{"compound": "Al2CaTe4", "space_group": "I422", "method": "DFT-PBEsol", "heat of formation [eV/atom]": -0.74}